First-principles data

wurtzite GaN (P63mc), Sc on Ga's site next to a vacancy of N, charge +2, spin 1/2, about Cs symmetry
functional: DFT-HSE06
total spin-up minus spin-down population of the Ga atoms: 0.48 electrons
total spin-up minus spin-down population of the N atoms: 0.31 electrons
total spin-up minus spin-down population of the Sc atoms: 0.20 electrons